According to DFT (LDA), trigonal Cd1 Pb2 Se2 Te1 [P3m1] has an E_f of -0.43 eV atom⁻¹.